{"formula": "Y2Mn3CoGa4", "sg": "#115", "xc": "r²SCAN", "remark": "not the ground state", "net moment [μB per atom]": 1.2}
{"formula": "NiGaF6", "sg": "#148", "case": "antiferromagnetic order between adjacent (10-10) planes", "xc": "PBEsol", "net moment [μB per atom]": 0.0}